DFT results

ωB97M-V//ωB97X-D3(BJ) gives the gas-phase ion-pair formation e⁻ + SnCl3(NEt2) → SnCl3⁻ + NEt2⁺ (rearranged) + e⁻ (remark: not checked against measurements) a thermochemical threshold energy at 0 K of 3.54 eV.
CCSD(T)//ωB97X-D3(BJ) predicts that the gas-phase dissociative electron attachment e⁻ + BMe3(NCMe) → BMe2(NCMe) + CH3⁻ (NCMe: acetonitrile) (remark: not checked against measurements) has a thermochemical threshold energy at 0 K of 2.71 eV.
PBE0-D3(BJ)//ωB97X-D3(BJ) gives the gas-phase ion-pair formation e⁻ + Nb(NtBu)Cl → Nb(NtBu)⁺ + Cl⁻ + e⁻ (remark: not checked against measurements) a thermochemical threshold energy at 0 K of 7.60 eV.
B2GP-PLYP-D3(BJ)//ωB97X-D3(BJ) predicts that the gas-phase ion-pair formation e⁻ + RuMeF3 → RuF3⁻ + CH3⁺ + e⁻ (remark: not checked against measurements; a ground state's spin is unsure) has a thermochemical threshold energy at 0 K of 8.81 eV.
r²SCAN-D4//ωB97X-D3(BJ) predicts that the gas-phase dissociative electron attachment e⁻ + CuCp(CO) → Cu(CO)⁻ (as loosely held pieces) + Cp (remark: not checked against measurements; a ground state's spin is unsure) has a thermochemical threshold energy at 0 K of 3.45 eV.
ωB97M-V//ωB97X-D3(BJ) gives the gas-phase dissociative ionization e⁻ + HfCp2 → HfCp + Cp⁺ + 2 e⁻ (remark: not checked against measurements; a ground state's spin is unsure) a thermochemical threshold energy at 0 K of 12.83 eV.
PBE0-D3(BJ)//ωB97X-D3(BJ) gives the electron-attachment-induced cleavage of vapor-phase PHCl into neutral PH and the atomic chlorine anion (remark: not checked against measurements) a thermochemical threshold energy at 0 K of -0.14 eV.
PBE0-D3(BJ)//ωB97X-D3(BJ) gives the gas-phase ion-pair formation e⁻ + SnHF → SnF⁺ + H⁻ + e⁻ (remark: not checked against measurements) a thermochemical threshold energy at 0 K of 9.15 eV.
ωB97M-V//ωB97X-D3(BJ) predicts that the RhOF⁻ + F dissociation channel of electron attachment to an isolated RhOF2 molecule (remark: not checked against measurements) has a thermochemical threshold energy at 0 K of 0.48 eV.
r²SCAN-D4//ωB97X-D3(BJ) predicts that the electron-attachment-induced cleavage of vapor-phase CF3COOH into neutral CF2C(O)OH and the atomic fluorine anion (parent molecule: trifluoroacetic acid) (remark: not checked against measurements) has a thermochemical threshold energy at 0 K of 1.53 eV.
B2GP-PLYP-D3(BJ)//ωB97X-D3(BJ) gives the gas-phase dissociative ionization e⁻ + Mo(EtCp)(NO) → Mo(EtCp)⁺ (rearranged) + NO + 2 e⁻ (remark: not checked against measurements; a ground state's spin is unsure; spin-contaminated) a thermochemical threshold energy at 0 K of 8.74 eV.
CCSD(T)//ωB97X-D3(BJ) gives the gas-phase dissociative electron attachment e⁻ + MoCp(CO) → Mo(CO)⁻ + Cp (remark: not checked against measurements; some of this molecule's thresholds have a large triples correction; a ground state's spin is unsure) a thermochemical threshold energy at 0 K of 3.30 eV.
r²SCAN-D4//ωB97X-D3(BJ) gives the gas-phase dissociative electron attachment e⁻ + MoCp2(OH) → MoCp2 + OH⁻ (remark: not checked against measurements) a thermochemical threshold energy at 0 K of 1.57 eV.
r²SCAN-D4//ωB97X-D3(BJ) gives the gas-phase dissociative ionization e⁻ + SnMe(OMe)3 → Sn(OMe)3 + CH3⁺ + 2 e⁻ (remark: not checked against measurements) a thermochemical threshold energy at 0 K of 12.63 eV.
CCSD(T)//ωB97X-D3(BJ) gives the WF2Cl + F⁺ + 2e⁻ channel in the electron ionization of gas-phase WF3Cl (remark: not checked against measurements; a ground state's spin is unsure) a thermochemical threshold energy at 0 K of 22.47 eV.
r²SCAN-D4//ωB97X-D3(BJ) predicts that the gas-phase dissociative electron attachment e⁻ + GaCl3(AsH3) → GaCl2(AsH3)⁻ + Cl (remark: not checked against measurements) has a thermochemical threshold energy at 0 K of 1.54 eV.
ωB97M-V//ωB97X-D3(BJ) gives the gas-phase dissociative ionization e⁻ + NiFCl → NiF⁺ + Cl + 2 e⁻ (remark: not checked against measurements) a thermochemical threshold energy at 0 K of 13.35 eV.
r²SCAN-D4//ωB97X-D3(BJ) predicts that the gas-phase dissociative ionization e⁻ + Si(OMe)3(OEt) → Si(OMe)2(OEt) + OCH3⁺ (rearranged) + 2 e⁻ (remark: not checked against measurements) has a thermochemical threshold energy at 0 K of 12.40 eV.
ωB97M-V//ωB97X-D3(BJ) predicts that the gas-phase dissociative electron attachment e⁻ + Ga(OEt) → Ga⁻ + OEt (remark: not checked against measurements; an atom's spin-orbit lowering may be too small; a structure keeps a stray imaginary mode) has a thermochemical threshold energy at 0 K of 3.81 eV.
r²SCAN-D4//ωB97X-D3(BJ) predicts that the gas-phase dissociative ionization e⁻ + SbH2Me → SbHMe⁺ + H + 2 e⁻ (remark: not checked against measurements) has a thermochemical threshold energy at 0 K of 10.90 eV.
ωB97M-V//ωB97X-D3(BJ) predicts that the gas-phase ion-pair formation e⁻ + CoMe(CO)2 → CoMe(CO)⁻ + CO⁺ + e⁻ (remark: not checked against measurements; unsure, as CCSD(T) disagrees; spin-contaminated) has a thermochemical threshold energy at 0 K of 13.93 eV.
ωB97M-V//ωB97X-D3(BJ) predicts that the gas-phase dissociative ionization e⁻ + GaMe2(GeH3) → GaMe(GeH3) + CH3⁺ + 2 e⁻ (remark: not checked against measurements) has a thermochemical threshold energy at 0 K of 12.87 eV.
r²SCAN-D4//ωB97X-D3(BJ) gives Ga(NH2)⁺ formation from gas-phase GaF(NH2) (e⁻ + GaF(NH2) → Ga(NH2)⁺ + F + 2e⁻) (remark: not checked against measurements) a thermochemical threshold energy at 0 K of 12.21 eV.
ωB97M-V//ωB97X-D3(BJ) gives the gas-phase ion-pair formation e⁻ + GaCl(OH) → GaCl⁺ + OH⁻ + e⁻ (remark: not checked against measurements) a thermochemical threshold energy at 0 K of 10.19 eV.